Computed values

Crystal & Space group & System & Theory & Remark & Semilocal electron affinity [eV] & Semilocal ionisation energy [eV] \\
\hline
Gd2Mo3O12 & C2/c & (010) surface & r2SCAN+U+rVV10 & about 0.6 eV more on a face of like energy & 4.32 & 7.98 \\
Ta$_2$Pd$_3$Se$_8$ (tantalum palladium selenide) & Pbam & (110)-oriented surface & r2SCAN+rVV10 & - & 4.71 & 5.39 \\
As$_8$Te$_3$S$_9$ & P-1 & (011)-oriented surface & r2SCAN+rVV10 & - & 4.93 & 5.56 \\
SrZnC$_2$O$_6$ & R-3 & (10-14)-oriented surface & r2SCAN+rVV10 & - & 1.63 & 6.36 \\
Bi3InO6 & R-3 & (21-34) surface & r2SCAN+rVV10 & - & 2.52 & 5.13 \\
SrZnO2 & Pnma & (101) surface & r2SCAN+rVV10 & - & 1.69 & 4.46 \\
monoclinic GaAlO3 & C2/m & (100) surface & r²SCAN & - & 3.07 & 7.06 \\
CsCdNO$_3$Cl$_2$ & P6$_3$/mmc & (11-20)-oriented surface & r2SCAN+rVV10 & - & 3.32 & 7.40 \\